DFT results

According to r2SCAN+rVV10, the reaction N2H4(g) → N2H3* + H* (dissociative adsorption; N2H3 goes to the Al adatom and H to the N rest atom) at an adatom and the nearest rest atom (bare Al and bare N) on AlN(000-1)-(2×2)-Al_ad, clean surface (1.00 nm² slab cell) has a length of the new N-Al bond in the product of 1.78 Å and a length of the new H-N bond in the product of 1.02 Å.